DFT results

[hybrid DFT (HSE06)] cubic Ga8As7P (F-43m): modulus of elasticity = 119.3 GPa, rigidity modulus = 48 GPa, volumetric elastic modulus = 74 GPa